KPdF3 (Pnma): calculated and measured properties

Density
- calculated, HSE06: 4.33 g/cm³
- calculated, PBE: 4.23 g/cm³
- calculated, r2SCAN: 4.39 g/cm³
- experiment: 4.4 g/cm³ (orthorhombic, GdFeO3 type, calculated from X-ray cell)